Computed values

compound & functional & remark & activation energy for migration of the Mo–vacancy pair on Rh sites along [001] [eV] & activation energy for migration of the Mo–vacancy pair on Rh sites along [1$\bar{2}$0] [eV] & migration energy of the Mo interstitial or interstitialcy along [001] [eV] & migration energy of the Mo interstitial or interstitialcy along [1$\bar{2}$0] [eV] \\
\hline
Mo diffusion within the Σ5 symmetric tilt grain boundary with (210) boundary plane and [001] tilt axis in fcc Rh & PBEsol & the same calculation in r2SCAN missed its lab check & 1.35 & 1.67 & 1.09 & 1.37 \\